Within mBEEF, cubic Ni3Ta (No. 221) is found to have a DOS near EF (about ±0.2 eV) of 1.922 states/eV per atom and a Fermi velocity averaged over the Fermi surface of 1.446 10⁵ m/s.
Within DFT-PBEsol, Al2Cu3 (R-3m) is found to have a DOS near EF (about ±0.2 eV) of 0.244 states/eV per atom.
Na4NiO4 (C2/m) was studied in PET-OMat-S (machine-learned potential), where its lowest zone-center optical phonon frequency (negative if imaginary) equals 113.2 cm^-1.
rhombohedral CaGeIn2O6 (No. 146) (R3 order with 60% unlike pairs) was studied in DFT-PBEsol, where its average electron effective mass equals 0.27 m_e.